NdY3S6 [P21/m, No. 11] | r2SCAN+rVV10 | bulk modulus K 87 GPa
CaLaAlSi [Amm2, No. 38] | GGA-PBEsol | bulk modulus K 55 GPa
PbZn2(PO4)2 [P21/c, No. 14] | r²SCAN | bulk modulus K 57 GPa
InGaS3 [R3m, No. 160] | r2SCAN+rVV10 | bulk modulus K 43 GPa
Sc4Hf2C5 [C2/m, No. 12] | r²SCAN | bulk modulus K 139 GPa
CsSc4Se6 [P2/m, No. 10] | r²SCAN | bulk modulus K 36 GPa
Sm3SbO7 [Cmcm, No. 63] | r²SCAN | bulk modulus K 165 GPa
PdPt3Sc4O14 [Pmna] | r²SCAN | bulk modulus K 224 GPa
Sc4ZnSb5 [I4/m, No. 87] | r2SCAN+rVV10 | bulk modulus K 69 GPa
NdZnAsO [R-3m, No. 166] | r²SCAN | bulk modulus K 95 GPa
LuFeC2 [Amm2, No. 38] | GGA-PBEsol | bulk modulus K 185 GPa
CoGe2O6 [P42/mnm, No. 136] | r2SCAN+U | bulk modulus K 255 GPa